DFT results

Pd1 Si1 in Pnma
functional: r²SCAN + defect scattering theory
remark: not checked against measurements
off-stoichiometry residual resistivity coefficient per at.% Pd excess, for Pd-rich material with V_Si vacancies at low defect concentration: 32.6 uOhm cm